Calculated properties

With HSE06 + Boltzmann transport with a constant mean free path, we obtain for lutetium tritelluride (Cmcm) (after r2SCAN structural relaxation, unit cell with a < c < b) (remark: the same calculation in r2SCAN missed its lab check; without dispersion, so weakly bound layers or chains may lie too far apart; so anisotropic that a polycrystal's value can lie far from the mean; numerically unsure, as it hardly conducts in one direction) an apparent carrier density from the size of the mean Hall coefficient at 295 K of 1.92 ×10²² cm⁻³.
Calculations on the COOH* → CO* + OH* step on the Al-terminated (110) facet of γ-TiAl with r²SCAN+rVV10//rev-vdW-DF2 (remark: the same calculation in rev-vdW-DF2 missed its lab check; the slab's lower magnetic state isn't used) yield an activation barrier from the adsorbed reactant of 0.06 eV.
With r²SCAN with semicore states, we obtain for an O atom (bonded to 2 In, 1 Ga and 1 Zn at 1.85 to 2.32 Å) in InGaZnO4 (amorphous) (pristine, quenched model 8) (remark: such values missed their lab check; a learned potential made the glass) a quadrupole coupling C_Q of ¹⁷O of 2.75 MHz.
Calculations on bis(cyclopentadienyl)ruthenium adsorbed on a full inhibitor layer of aniline (bound by aniline → C6H6N* + ½ H2; 4.5 per nm²) on bare TiN(100) slab (cell footprint 1.78 nm², gas pressure set to 10 Pa) with transition-state theory on r²SCAN+rVV10 (remark: not checked against measurements; its electronic state is in doubt; with estimated vibrations) yield a log10 of the equilibrium fractional coverage by the intact molecule, ignoring reactions (250 °C) of -7.8.
Calculations on the reaction MeSH → SMe* + H* (by S-H scission, opening one of the surface's Si-O bonds; MeSH = methanethiol) on methyl-terminated amorphous SiO2 with residual OH (2.8 Si-CH3 and 1.4 OH per nm²), a model of SiOCH (cell footprint 1.45 nm²) with r²SCAN+rVV10 (remark: one patch of a glass that a learned potential made; the slab may have a lower form) yield a length of the new H-O bond in the product of 0.97 Å and a length of the new S-Si bond in the product of 2.11 Å.
With DD-r²SCAN, we obtain for Re substituting for Hf in monoclinic hafnium oxide (P2_1/c) (μ_tot(q = -3) = 0 μB, μ_tot(q = -4) = 1 μB, q = -3 in a metastable atomic configuration) (remark: one charge is never the lowest (negative U); a lower electronic state was found; such values missed their lab check) a vertical emission energy if radiative (electron capture at charge -3) of 0.81 eV and a vertical photoionization energy (electron release from charge -4) of 2.91 eV.
With RPBE//r²SCAN+rVV10, we obtain for the reaction SiH3CH3(g) → SiH2CH3* + H* (dissociative adsorption; SiH2CH3 goes to the C atom and H to the Si atom) at an atom of a step's edge and a top atom bonded to it (bare C and bare Si) on otherwise H-covered 4H-SiC(0001) with bilayer steps (2.62 nm² cell) (remark: r2SCAN+rVV10 missed its lab check on barriers) an activation barrier (from the adsorbed state) of 0.28 eV, a transition-state energy (relative to the separated reactants) of 0.23 eV and a reverse barrier of 1.88 eV.
Calculations on the reaction MoO2Cl* → MoO2* + Cl* (further dissociation; following MoO2Cl2 → MoO2Cl* + Cl*; the grafted Mo is bonded to two O of the surface) on clean ZnO(10-10) surface (wurtzite, B4) (cell cross-section 1.34 nm² parallel to the surface) with transition-state theory on rev-vdW-DF2//r²SCAN+rVV10 (remark: not checked against measurements) yield a log10 of the rate constant of crossing the barrier in s⁻¹ (100 °C) of 7.4, a log10 of the rate constant of crossing the barrier in s⁻¹ (200 °C) of 8.6, a log10 of the rate constant of crossing the barrier in s⁻¹ (300 °C) of 9.5 and a log10 of the rate constant of crossing the barrier in s⁻¹ (400 °C) of 10.0.